DFT results

formula, space group, theory, remark, formation energy [eV per atom]
Au3In4Sn2, I-4m2, vdW-DF, doubtful: it includes the strain energy of another functional's geometry, -0.03
SrCu2O3, Pmmn, LDA, doubtful: it includes the strain energy of another functional's geometry, -1.60
Nb2Mo6CN7, P3m1, PBEsol, -, -0.72
tetragonal Ga4GeSb2Te, "I-42m, No. 121", MACE-MPA-0 (machine-learned potential), -, -0.17
Mg3HfPd4, P4/mmm, MS-PBEl, doubtful: it includes the strain energy of another functional's geometry, -0.74
trigonal MgZn3Se3Te, "P3m1, No. 156", r2SCAN, -, -0.90
FePd6Zn5, C2/m, r2SCAN+rVV10, -, -0.51
CaZrV2O8, I-4m2, r2SCAN+D3(BJ)-ATM, -, -3.08
Ca4Ag4Bi3Sb, Pm, TM, doubtful: it includes the strain energy of another functional's geometry, -0.57
Sb6SSe3Te5, Cm, SevenNet-0+D3(BJ) (machine-learned potential), -, -0.22
orthorhombic Co3Ga2Ge2, "Immm, No. 71", r2SCAN, -, -0.08
RbCaVI6, P312, PET-OMat-S (machine-learned potential), -, -1.20